Calculated properties

Compound  Space group  System  Method  Ionization potential [eV]
ScIn3S6  P2_1/m  (010) slab, 3.8 Å film  DFT-r2SCAN  6.7